r2SCAN+rVV10 on rescaled r2SCAN geometries run on Ta4N5 (I4/m), V_N–H complex, lowest-energy N site, H coordinated by 5 Ta, vacancy formation energy included, H referenced to H2 gas and N to the pure element (remark: not checked against measurements) finished: heat of solution without zero-point correction = 2.71 eV, solution energy with zero-point vibrational energy (ZPVE) evaluated at the r2SCAN level = 2.73 eV
r2SCAN+rVV10 run on Si0.5Ge0.5(100)-(2×1), with one F on each dimer atom, etch step (*Ge)(*GeF)(*Si)SiF + H(g) → (*Ge)(*GeF)SiHF + *Si• (H• breaking the Si-Si back bond), at a site with one Si that starts bonded to F at 1.59, Si at 2.35, Ge at 2.39 and Ge at 2.47 Å, whose 2.35 Å bond breaks, 1.22 nm² cell (remark: one random arrangement of the alloy) finished: ZPE correction to ΔE_rxn (product relative to separated reactants) = 0.20 eV
PBEsol ΔSCF on HSE06 geometries run on SiO2 on 4H-SiC(1-100), C atom (bonded to 1 H at 1.09 Å and 3 Si at 1.88 Å; bonded to the added H; 4.0 Å into the 4H-SiC from the interface) at interstitial H (charge +1; 2.9 Å into the 4H-SiC from the interface) in a stack (remark: atoms' shifts narrowly missed their lab check; one small model of the interface) finished: C 1s core-level shift (CLS) referenced to the average binding energy inside the 4H-SiC with the defect absent = 0.84 eV, C 1s ΔBE (initial-state part, ref. mean BE inside 4H-SiC without the defect) = 0.81 eV, C 1s CLS, final-state part (ref. mean line inside defect-free 4H-SiC) = 0.03 eV
GGA-PBEsol run on amorphous InGaZnO4 surface with 6.9 OH groups per nm², band of the symmetric Si-H stretch of SiH2 bonded to two O (one mode per cell) at the reacting site after the step O-SiH2(NEt2)* + H2O → O-SiH2(OH)* + HNEt2 (earlier: SiH2(NEt2)2 binds at O-H and loses NEt2 as HNEt2), 1.2 nm² surface cell (remark: not checked against measurements; one small patch, and a learned potential made the glass; the product may have lower forms; rough, from few k-points) finished: IR band intensity per simulation cell (sum over both field directions parallel to the surface) = 380 km/mol
harmonic transition-state theory on r2SCAN+rVV10//rev-vdW-DF2 run on CH2CH* dissociation to CH2C* + H* at the (100) surface of iridium (remark: the same calculation in rev-vdW-DF2 missed its lab check on barriers) finished: 200 °C forward rate constant, log10(k/s⁻¹) = 5.7, 300 °C forward rate constant, log10(k/s⁻¹) = 7.1, 400 °C forward rate constant, log10(k/s⁻¹) = 8.1, common logarithm of the rate constant of the back reaction in s⁻¹ per site, at 300 °C and unit coverages = 3.9
PBEsol ΔSCF on r2SCAN geometries run on GaN, B-Be pair (B_{Ga}–Be_{i}), charge 0, atom: B with 3 N at 1.44 to 1.52 Å and 1 Be at 2.00 Å, part of the defect (remark: such values missed their lab check, which had only other elements; less sure, as charge may have moved towards the hole) finished: B 1s core-level binding energy shift relative to substitutional B on the Ga site in charge state 0 = -1.14 eV
harmonic transition-state theory on RPBE//rev-vdW-DF2 run on surface reaction NH3* → NH2* + H* on the (110) face of molybdenum with 1.1 preadsorbed C6H5CH3 per nm², supercell area of 1.75 nm² finished: 200 °C forward rate constant, log10(k/s⁻¹) = 5.2, 300 °C forward rate constant, log10(k/s⁻¹) = 6.4, 400 °C forward rate constant, log10(k/s⁻¹) = 7.3, common logarithm of the rate constant of the back reaction in s⁻¹ per site, at 300 °C and unit coverages = -0.4
GGA-PBEsol run on Al3Sc (Pm-3m), randomly distributed Ti_Sc substitutional defects, 2.9 defects per 100 lattice sites, i.e. 12% of the Sc sublattice finished: shortest Ti–Ti distance = 4.04 Å, smallest separation between any titanium atom and its nearest scandium neighbour = 4.03 Å, smallest separation between any titanium atom and its nearest aluminum neighbour = 2.81 Å, shortest Sc–Sc distance = 4.01 Å, smallest separation between any scandium atom and its nearest aluminum neighbour = 2.85 Å, shortest Al–Al distance = 2.79 Å
r2SCAN+rVV10//rev-vdW-DF2 run on the reaction cyclo[CH2CH2CH2CHCH]* → cyclo[CH2CH2CHCHCH]* + H* on Al/Ru-terminated RuAl(110) (remark: the same calculation in rev-vdW-DF2 missed its lab check; the slab's lower magnetic state isn't used) finished: reaction barrier measured from the adsorbed reactant = 0.27 eV, saddle-point energy with respect to the gaseous reactant = -1.31 eV
DD-RSH-CAM run on galena (PbS) (Fm-3m), Ga on Pb's site finished: nearest-neighbour Ga–S distance, charge state +1 = 2.31 Å, Ga off-site displacement, q = +1 = 0.67 Å
HSE run on low quartz (SiO2), Ge-O pair (Ge_{Si}–O_{i}), lowest-energy configuration for each charge state (remark: the supercell may bias an open shell's anisotropy; it may have changed its form; not checked against measurements) finished: thermodynamic transition level ε(-1/-2) relative to the valence band maximum under +2% biaxial strain in the (001) plane = 4.176 eV
HSE06 on r2SCAN geometries run on a-Ga2O3, O atom (neighbours Ga at 1.88 Å (which has 4 O), Ga at 1.90 Å (4 O), Ga at 1.94 Å (4 O); 2.56 Å from the defect) at an O vacancy (charge 0; the missing O was bonded to 3 Ga; nearest metals Ga at 1.4 Å, Ga at 1.8 Å, Ga at 2.2 Å, Ga at 2.8 Å and Ga at 3.0 Å) (remark: such values missed their lab check; a learned potential made the glass) finished: ¹⁷O quadrupolar coupling constant C_Q = 6.59 MHz, EFG tensor asymmetry = 0.12
GGA-PBEsol run on Pca2₁ ZrO2 with Sr on 3.12% and Mo on 3.12% of the cation sites, mechanically free, single SQS configuration Zr30SrMoO64, uniform polarization flip, spacer layers turn polar and polar layers turn into spacers (remark: not checked against measurements) finished: polarization switching barrier = 28.1 meV per formula unit, energy of the switched state relative to the initial state, with the dopant sites unchanged = 0.7 meV per formula unit, Ps along c (ΔP/2) = 52.7 μC/cm2
r²SCAN run on amorphous multicomponent oxide with In, Ga and Zn cations in a mole ratio of 3:1:1, In atom (with a share of the trapped electrons; neighbours O at 2.11, 2.16, 2.16 and 2.20 Å; nearest metal Zn at 2.58 Å; 2.67 Å from the defect) at interstitial H (charge -1; as a hydroxyl; nearest metals Ga at 2.5 Å, In at 2.6 Å, In at 2.7 Å, Zn at 2.8 Å and In at 2.8 Å) (remark: not checked against measurements; a learned potential made the glass; it may ionize in a larger cell; metals trap two of the electrons, and in HSE06 such forms are almost never as stable as charge +1; without the cell's charged background, about 0.2 eV higher per unit of positive charge; with the core hole its sign may differ) finished: initial-state In 1s core-level binding energy shift relative to the In average in the defect-free film = 0.15 eV, initial-state indium 1s core-electron binding energy minus that of the same atom without the defect = 0.09 eV
DD-r2SCAN run on HfSiO4 (I4_1/amd), vanadium substituting for Hf, lowest-energy configuration for each charge state (remark: the supercell may bias an open shell's anisotropy; not checked against measurements) finished: lowest diagonal component of the elastic dipole tensor in its principal axes, for charge state -1 and a Fermi level at the valence band edge (positive if it swells the crystal) = -6.2 eV, second-largest principal value of the elastic dipole tensor Pij at q = -1 with the Fermi level at the valence band edge (positive sign for expansion) = -3.8 eV, largest principal elastic dipole component, q = -1, Fermi level referenced to and set at the VBM (positive sign for lattice dilation) = 1.2 eV
harmonic transition-state theory on r2SCAN+rVV10//rev-vdW-DF2 run on the reaction (EtCp)* → cyclo[C(CHCH3)CHCHCHCH]* + H* on Ni/Si-terminated NiSi(010) (axes b < a < c) (remark: the same calculation in rev-vdW-DF2 missed its lab check on barriers) finished: 200 °C forward rate constant, log10(k/s⁻¹) = 7.2, 300 °C forward rate constant, log10(k/s⁻¹) = 8.3, 400 °C forward rate constant, log10(k/s⁻¹) = 9.1, common logarithm of the rate constant of the back reaction in s⁻¹ per site, at 300 °C and unit coverages = 1.6
LAK on r2SCAN geometries run on InAlP2 (P-4m2) with Zn on 6.25% of the Al sites (6.8×10²⁰ cm⁻³), ordered alloy, periodic array of neutral dopants, at the undoped r2SCAN lattice, no spin-orbit coupling (remark: not checked against measurements) finished: v_doped/v_undoped (band velocity at the Fermi surface, supercell folding corrected) = 0.96, Bloch character of the unfolded band at the Fermi energy = 86 %, relative Zn weight in the band's Fermi-surface states = 3.1 %, host band weight on the substitution site before doping (at the Fermi surface) = 0.3 %
ωB97M-V/C-PCM//B3LYP-D4 run on aqueous cleavage of the Si-O bond of Si-OH at a corner of the cube Si8O12, whose other corners bear H (a cluster model of SiO2) by water, neat H₂O, associative path, 3 added explicit H₂O (remark: this method missed its lab check) finished: G(product complex) − G(separated reactants) at 25 °C = 18.2 kJ mol⁻¹
HSE06 ΔSCF on r2SCAN+rVV10 geometries run on clean β-Si3N4(0001) surface, N atom (in C6H17N2Si; bonded to 2 C and Si, and to Si of the surface; N-C 1.50 Å, N-Si 2.06 Å, N-surface Si 1.81 Å) of reacted SiMe2(NMe2)2 (split into C6H17N2Si (on N and Si) and H (on N)), 0.67 nm⁻² coverage (remark: not checked against measurements; the surface is metastable, as it has a lower form; other products may be lower) finished: nitrogen 1s core-level shift (CLS) vs. the N atom with 2 C and one Si as nearest neighbours in the free SiMe2(NMe2)2 molecule = 2.15 eV
ωB97X-D3(BJ) run on product complex of the gas-phase protolysis Pt(CH3)3Cp + HI → Pt(CH3)3I + CpH, multiplicity: singlet finished: S_rel (298 K, 1 bar, separated reactants as zero) = -151.7 J/(mol K), r(C–I) for the extra bond linking the two reactants = 4.68 Å, Mayer bond order of the extra carbon–iodine bond connecting the two reactant fragments = 0.13, total Hirshfeld charge of the reactant 1 fragment = 0.30 e
rev-vdW-DF2 run on Ta-terminated (0001) face of θ-TaN, ordered monolayer of the thiol C8H18S (R-SH → RS* + ½ H2, R = octyl), molecules packed at 4.48 per nm², 1 to a cell (remark: this kind of calculation missed its lab check) finished: monolayer thickness (top atom of the uncoated surface to top atom of the molecules, excluding H) = 9.6 Å
r²SCAN run on amorphous multicomponent oxide with In, Ga and Zn cations in a mole ratio of 1:4:1, Zn atom (bonded to 3 O and 1 H; to 5 O without the defect; 1.71 Å from the defect) at an O vacancy holding two H (charge +2; as one H on metal and a hydroxyl; the missing O was bonded to 1 In, 1 Ga and 2 Zn; nearest metals Zn at 1.9 Å, Zn at 2.0 Å, Ga at 2.2 Å, In at 2.4 Å and Ga at 3.5 Å) (remark: such values missed their lab check; a learned potential made the glass; the structure isn't a minimum in HSE06) finished: C_Q (e²qQ/h) of ⁶⁷Zn = -24.2 MHz, EFG tensor asymmetry = 0.88
harmonic transition-state theory on optB88-vdW//rev-vdW-DF2 run on reaction Rh(CH2CHCHCH2)(Cp)* → Rh(Cp)* + CH2CHCHCH2* on Rh(211) precovered with 7.9 O per nm², supercell area of 1.78 nm² (remark: the same calculation in rev-vdW-DF2 missed its lab check on clean surfaces' barriers; the surface itself rearranges; the layer rearranges into a higher form than its reference, and a lower one may exist; only an estimate, as no saddle converged; may be too fast, as any rise to the separated fragments isn't counted) finished: 200 °C forward rate constant, log10(k/s⁻¹) = 8.7, 300 °C forward rate constant, log10(k/s⁻¹) = 9.5, 400 °C forward rate constant, log10(k/s⁻¹) = 10.1, log10 of the reactive sticking probability at 300 °C, assuming no blocking by the layer = 0.0
HSE06 on r2SCAN geometries run on a-In-Ga-O (cation ratio In:Ga = 2:1), O atom (bonded to 4 In; 3.36 Å from the defect) at interstitial H (charge +1; as a hydroxyl; nearest metals Ga at 2.4 Å, In at 2.6 Å, Ga at 2.7 Å, In at 2.7 Å and Ga at 2.8 Å) (remark: such values missed their lab check; a learned potential made the glass) finished: ¹⁷O quadrupolar coupling constant C_Q = 1.89 MHz
HSE06 on r2SCAN geometries run on amorphous multicomponent oxide with In, Ga and Zn cations in a mole ratio of 2:1:3, Zn atom (bonded to 4 O at 1.95 to 2.02 Å), quenched structure 5, no defects (remark: such values missed their lab check; a learned potential made the glass) finished: C_Q (e²qQ/h) of ⁶⁷Zn = 20.0 MHz
PBE0-D3(BJ) on r2SCAN+rVV10 geometries run on LaAlO3 (amorphous), reaction La-O + HBr → La-Br + H-O of one molecule with one La-O bond, arithmetic mean across 3 typical bonds (remark: the same calculation in r2SCAN+rVV10 missed its lab check on reaction energies; a learned potential made the glass; the search is unsure in glasses with a metal; at some sites the attacked bond doesn't fully break; at some sites it includes a lasting rearrangement of the glass) finished: energy of the product minus that of the free molecule plus the empty glass = 0.25 eV
HSE06 on r2SCAN geometries run on amorphous multicomponent oxide with In, Ga and Zn cations in a mole ratio of 2:1:1, In atom (bonded to 6 O; 3.76 Å from the defect) at interstitial H (charge -1; as a hydroxyl; nearest metals Ga at 2.2 Å, Zn at 2.3 Å, In at 2.4 Å, In at 3.0 Å and In at 3.0 Å) (remark: such values missed their lab check, which had only other elements; a learned potential made the glass; it may ionize in a larger cell; metals trap two of the electrons, and in HSE06 such forms are almost never as stable as charge +1; the sign means little, as η is near 1) finished: QCC C_Q for In-115 = -174 MHz
r²SCAN run on IrSi (Pnma), Sn substituting for Si (Sn_{Si}) (remark: not checked against measurements) finished: solution energy of Sn relative to bulk Sn and bulk Si = 1.37 eV
harmonic transition-state theory on RPBE//rev-vdW-DF2 run on reaction Ru(C2H5)Cp(CO)2* + O* → Ru(CH3CH)Cp(CO)2* + OH* on Ru(10-11) (remark: the barrier may be far too high, as the path may not begin at the reactant's lowest pose) finished: log10 of the forward rate constant in s⁻¹ at 200 °C, per site at unit coverages = -3.6, log10 of the forward rate constant in s⁻¹ at 300 °C, per site at unit coverages = -0.7, log10 of the forward rate constant in s⁻¹ at 400 °C, per site at unit coverages = 1.4
G0W0@ωB97X-D3(BJ)//ωB97X-D3(BJ) run on gaseous MoF5(NHMe), name: pentafluoro(methylamido)molybdenum (remark: not checked against measurements) finished: binding energy of the occupied level numbered 7 from the HOMO, degenerate sets counted once = 15.6 eV, binding energy of the occupied level numbered 8 from the HOMO, degenerate sets counted once = 15.7 eV, binding energy of the occupied level numbered 9 from the HOMO, degenerate sets counted once = 16.1 eV, binding energy of the occupied level numbered 10 from the HOMO, degenerate sets counted once = 16.1 eV, binding energy of the occupied level numbered 11 from the HOMO, degenerate sets counted once = 16.2 eV, binding energy of the occupied level numbered 12 from the HOMO, degenerate sets counted once = 16.8 eV
PBEsol on r2SCAN geometries run on ZrN (Fm-3m), iridium impurity atoms dissolved, Δμi ≤ 0 and vacancy E_f ≥ 0 as the only bounds on the rich limits, no limits from other compounds (remark: the same calculation in r2SCAN missed its lab check) finished: activation energy for Zr-vacancy-mediated diffusion at equilibrium under Zr-rich conditions, referenced to the most stable site = 7.84 eV, activation energy for N-vacancy-mediated diffusion at equilibrium under Zr-rich conditions, referenced to the most stable site = 3.46 eV, activation energy for Zr-vacancy-mediated diffusion at equilibrium under N-rich conditions, referenced to the most stable site = 2.53 eV, activation energy for N-vacancy-mediated diffusion at equilibrium under N-rich conditions, referenced to the most stable site = 10.04 eV
LAK on r2SCAN geometries run on amorphous Ga-Zn oxide (Ga:Zn = 1:1), O atom (neighbours Ga at 1.81 Å (which has 4 O), Zn at 1.89 Å (4 O), Ga at 1.90 Å (3 O); 2.96 Å from the defect) at an O vacancy (charge 0; the missing O was bonded to 1 Ga and 2 Zn; nearest metals Ga at 1.5 Å, Zn at 1.8 Å, Zn at 2.1 Å, Ga at 2.8 Å and Ga at 3.3 Å) (remark: such values missed their lab check; a learned potential made the glass) finished: ¹⁷O quadrupolar coupling constant C_Q = 4.93 MHz, EFG tensor asymmetry = 0.51